Calculated properties

We ran DFT-PBEsol on the (001) face of rock salt scandium(III) nitride (13.6-Å-thick slab) (remark: doubtful: it includes the strain energy of another functional's geometry) and found that its γ_surf is 1.38 J m-2. We ran PBE+D3(BJ) on W3S5Se in Cm, no. 8 (remark: doubtful) and found that its conduction-band effective mass is 0.52 m_0. When the (110) face of HP3-silicon(IV) sulfide (7.6-Å-thick slab) is calculated with PET-OMat-S (machine-learned potential), the γ_surf is 0.55 J m-2. We ran PBE+D3(BJ) on a two-dimensional (2D) nanosheet of NbS2 (niobium(IV) sulfide) in P6_3/mmc, no. 194 (3L) and found that its average nearest-neighbour interatomic distance is 2.465 Å, its vertical height h between the lowest and highest atoms is 14.73 Å and its mean spacing of neighbouring layers is 5.795 Å.